Calculated properties

ordered Na₀.₇₅Li₀.₂₅O (space group Amm2) by LDA (remark: doubtful: it includes the strain energy of another functional's geometry) -> energy of mixing from LiO and NaO in the P42/mnm structure 21.07 meV/atom
NaLiO2 (space group Cmmm) by MACE-MPA-0 (machine-learned potential) (remark: doubtful: the cell and its end members may not have kept one structure) -> energy of mixing from LiO and NaO in the P42/mnm structure 24.22 meV/atom